Computed values

When Ba2Au3Ga in Pmm2 is calculated with HSE12, the theoretical energy band gap is 0.00 eV.

We ran DFT (PBEsol) on SrNiAuCd in R3m and found that its volume is 22.8 Å³ per atom.

When L21 NbRu2Al (biaxial ε∥ = +1.5%, (001) plane) is calculated with DFT (r2SCAN) (remark: without LO-TO splitting), the maximum zone-center phonon frequency (no LO-TO splitting) is 308 1/cm.

When rock-salt HfN in Fm-3m (+5.4% shear strain between [110] and [001]) is calculated with SG4 (remark: without LO-TO splitting), the maximum zone-center phonon frequency (no LO-TO splitting) is 517 1/cm.